Calculations on Sr(001) on La2O3(0001) (A-type sesquioxide structure) with r²SCAN+rVV10 with HSE06 band edges yield an electron barrier of 0.754 eV.
Calculations on tetragonal SnO$_2$ (110) with a hexagonal AuSn (10$\bar{1}$1) overlayer with r²SCAN+rVV10 with HSE06 band edges (remark: this method failed a lab check: a barrier's change between two metals on one substrate) yield an electron barrier of -0.263 eV and a hole barrier of 3.12 eV.
Calculations on monolayer ZrSe$_3$ in contact with Pt (110) with r²SCAN+rVV10 with HSE06 band edges (remark: the sheet didn't stay whole; this method failed a lab check: a barrier's change between two contacts, against spectra) yield an electron barrier of 0.342 eV and a hole barrier of 0.881 eV.
Calculations on P6/mmm YSi2(10-10) on P4/nmm BiOF(001) with r²SCAN+rVV10 with HSE06 band edges (remark: this method failed a lab check: a barrier's change between two metals on one substrate) yield an electron barrier of 0.461 eV and a hole barrier of 3.74 eV.
Calculations on trigonal SrMg$_2$As$_2$ (0001) with a body-centered tetragonal In (101) overlayer with r²SCAN+rVV10 with HSE06 band edges (remark: this method failed a lab check: a barrier's change between two metals on one substrate) yield an electron barrier of 0.953 eV and a hole barrier of 0.905 eV.
Calculations on monolayer MoTe$_2$ in contact with Pt (100) with r²SCAN+rVV10 with HSE06 band edges (remark: this method failed a lab check: a barrier's change between two contacts, against spectra) yield an electron barrier of 0.814 eV and a hole barrier of 0.562 eV.
With r²SCAN+rVV10 with HSE06 band edges, we obtain for P4/mmm TiAl(001) on Pm-3m BaSnO3(100), fit 3 (remark: this method failed a lab check: a barrier's change between two metals on one substrate) an electron barrier of -0.920 eV and a hole barrier of 3.50 eV.
Calculations on In on InAs(001) with r²SCAN with HSE06 band edges (remark: this method failed a lab check: a barrier's change between two contacts on one III–V crystal; this method failed a lab check: a barrier's change between two nitrides or other such compounds on Si or Ge) yield an electron barrier of -0.283 eV and a hole barrier of 0.532 eV.
With r²SCAN with hybrid band edges, we obtain for amorphous Al$_{0.8}$Hf$_{0.2}$O$_{1.6}$ in contact with 4H-SiC (remark: a learned potential made the glass; this method failed a lab check: barrier for electrons) an electron barrier of 1.22 eV.
With r²SCAN with HSE06 band edges, we obtain for TiGe$_2$ on top of AlAs (001) (remark: this method failed a lab check: a barrier's change between two contacts on one III–V crystal; this method failed a lab check: a barrier's change between two nitrides or other such compounds on Si or Ge) an electron barrier of 0.860 eV and a hole barrier of 1.13 eV.
Calculations on Pm-3m NiAl(110) on P21/c HfO2(10-1) with r²SCAN+rVV10 with HSE06 band edges (remark: this method failed a lab check: a barrier's change between two metals on one substrate) yield an electron barrier of 1.80 eV and a hole barrier of 3.86 eV.
With r²SCAN+rVV10 with HSE06 band edges, we obtain for triclinic In$_4$Sn$_3$O$_{12}$ (001) with an α-Ga (111) overlayer, coincidence cell 2 (remark: this method failed a lab check: a barrier's change between two metals on one substrate) an electron barrier of -0.339 eV and a hole barrier of 3.12 eV.